DFT results

When monoclinic La2IrRu2Ni (C2/m) is calculated with vdW-DF-C09 (remark: doubtful: it includes the strain energy of another functional's geometry), the formation energy is -0.34 eV/atom.